First-principles data

1. h-BN (P6_3/mmc), (C_B–C_N) defect complex, expt. lattice, Q = 0: r2SCAN average partial charge from Bader analysis of 2 nitrogen atoms 1.9 Å away from the defect center -1.86 e, average partial charge from Bader analysis of 2 boron atoms 2.0 Å away from the defect center 2.12 e, average partial charge from Bader analysis of 2 boron atoms 2.6 Å away from the defect center 2.21 e, average partial charge from Bader analysis of 2 nitrogen atoms 2.6 Å away from the defect center -2.21 e, average partial charge from Bader analysis of 2 boron atoms 3.1 Å away from the defect center 2.22 e, average partial charge from Bader analysis of 2 nitrogen atoms 3.2 Å away from the defect center -2.21 e